Calculated properties

HfTiTaPd(110) surface in P4mm, No. 99, 11.4-Å-thick slab by r2SCAN+SOC => work function 4.14 eV
HfTi<sub>7</sub>C<sub>2</sub>N<sub>2</sub> in Pmm2, No. 25, silicon substituting for carbon (site 2 of 2), 1 out of 8 by DFT (PBEsol) => density of states within about 0.4 eV of the Fermi level 0.583 states/eV per atom
orthorhombic GdVO<sub>3</sub>(001) surface, 5.3-Å-thick slab by DFT (PBEsol) (remark: not the ground state) => work function 3.18 eV
BaMnPtO<sub>6</sub>(11-20) surface in P312, No. 149, 7.7-Å-thick slab by PBEsol+DMFT => theoretical band gap 0.00 eV
LaRuIn4 in Pmma, (001) surface, 22.2 Å film by DFT (r2SCAN) => surface energy 0.99 J/m2
AuCu2 in I41/amd, (001) surface, 23.0 Å film by hybrid DFT (HSE06) => density of states within about 0.2 eV of the Fermi level 0.231 states/eV per atom
TiNb<sub>2</sub>Mo in Fm-3m, No. 225, tungsten substituting for niobium, 1 out of 32 by hybrid DFT (HSE06) => density of states within about 0.4 eV of the Fermi level 1.177 states/eV per atom
Ba2FeBiO6 in Fm-3m, (110) surface, 5.8 Å film by DFT (PBEsol) (remark: not the ground state) => electron affinity 4.16 eV
IrRh(110) surface in Pmmn, No. 59, 6.6-Å-thick slab by DFT (LDA) (remark: doubtful: it includes the strain energy of another functional's geometry) => surface energy 2.95 J/m2
Sc<sub>2</sub>SiS(11-20) surface in R-3m, No. 166, 5.5-Å-thick slab by DFT (r2SCAN) => work function 4.03 eV
Sn2Ge7Si3 in Cm, Bi substituting for Sn (next to 3 Ge and 1 Si), 1 in 6 by r2SCAN+SOC (remark: doubtful: it includes the strain energy of another functional's geometry) => substitution energy 1.06 eV
MnFe3CoPd2Ni in C2/m by hybrid DFT (HSE06) (remark: doubtful: the run may have ended in a false, metastable or unconverged electronic or spin state) => density of states within about 0.4 eV of the Fermi level 0.323 states/eV per atom, spin polarisation near the Fermi level -41.02 %
Ca<sub>9</sub>Te<sub>2</sub>SeC<sub>9</sub> in P-62m, No. 189 by MGGAC => hole mass (harmonic mean over directions) 0.556 m_e, median energy of the optical transitions 5.859 eV
K<sub>2</sub>Na<sub>2</sub>HgAs<sub>2</sub>(11-20) surface in R-3m, No. 166, 5.3-Å-thick slab by HISS => theoretical smallest direct gap 1.534 eV
Sc<sub>2</sub>TiB<sub>6</sub>(10-10) surface in P6/mmm, No. 191, 13.9-Å-thick slab by r2SCAN+D3(BJ)-ATM => density of states within about 0.2 eV of the Fermi level 0.302 states/eV per atom
SrMg2P2O8 in P-3, (10-11) surface, 3.9 Å film by r2SCAN+rVV10 => surface energy 0.68 J/m2
Mg<sub>3</sub>Y<sub>3</sub>Au<sub>2</sub>Ga in P-62m, No. 189, neutral yttrium vacancy defect, 27 atoms per supercell, pure elements as reference by r2SCAN+SOC (remark: doubtful: it includes the strain energy of another functional's geometry) => defect formation energy 2.88 eV
Be<sub>17</sub>Zr<sub>2</sub> in R-3m, No. 166, yttrium substituting for zirconium, 1 out of 4 by vdW-DF3-opt1 (remark: doubtful: it includes the strain energy of another functional's geometry) => substitution energy 0.96 eV
Ag<sub>8</sub>SbP<sub>2</sub> in C2/m, No. 12 by HSEsol+SOC => density of states within about 0.4 eV of the Fermi level 0.181 states/eV per atom
Ta4Cr9 in R-3m, neutral Ta vacancy (16-fold site), 52-atom cell, Cr-rich by DFT (r2SCAN) => defect formation energy 5.60 eV
PbSnSSe in P2/m, No. 10, neutral tin antisite on the sulfur site, 32 atoms per supercell, pure elements as reference by LDA+SOC (remark: doubtful: it includes the strain energy of another functional's geometry) => defect formation energy 1.90 eV
GdPd<sub>2</sub>Si(001) surface in Pnma, No. 62, 8.3-Å-thick slab by hybrid DFT (HSE06) => net moment 1.81 μB/atom
Y<sub>3</sub>Sc<sub>2</sub>InN<sub>6</sub>(010) surface in Cmmm, No. 65, 7.1-Å-thick slab by DFT (LDA) => electron affinity 2.30 eV
Yb<sub>2</sub>RuH<sub>6</sub> in Fm-3m, No. 225, neutral helium interstitial, 36 atoms per supercell, pure elements as reference by DFT (r2SCAN) => defect formation energy 1.09 eV
discandium carbide in P-3m1, No. 164 by DFT (LDA) => density of states within about 0.2 eV of the Fermi level 0.957 states/eV per atom, mean Fermi velocity 2.059 10⁵ m/s
ScPdAuAg in I-4m2, No. 119 by DFT (PBEsol) => volume 16.5 Å³/atom
Zr<sub>2</sub>InC in R-3m, No. 166, silver substituting for indium, 1 out of 7 by hybrid DFT (HSE06) => substitution energy 1.10 eV
Zr<sub>3</sub>TiW<sub>2</sub>Si<sub>4</sub> in Amm2, No. 38 by r2SCAN+rVV10 (remark: doubtful: it includes the strain energy of another functional's geometry) => energy of mixing from Ti2WSi2 and Zr2WSi2 in the P4/mbm structure 19.86 meV/atom
BaIr<sub>8</sub>P<sub>4</sub>(110) surface in I4/m, No. 87, 7.3-Å-thick slab by hybrid DFT (HSE06) => work function 5.27 eV
RuCo<sub>2</sub>Al, thin (110)-oriented layer, about 8 Å thick, with platinum in place of the outermost aluminum by DFT (PBEsol) => mean distance to the nearest neighbour 2.461 Å, height between the outermost atoms 6.150 Å, distance from a replaced site to the nearest atom of the rest of the film 2.550 Å
bismuth selenobromide, sulfur substituting for selenium in a sheet, 1 out of 12 by HISS (remark: doubtful) => electron affinity 4.55 eV
nickel(II) selenide(100) surface in P4<sub>2</sub>/mnm, No. 136, 9.6-Å-thick slab by DFT (LDA) => density of states within about 0.2 eV of the Fermi level 1.001 states/eV per atom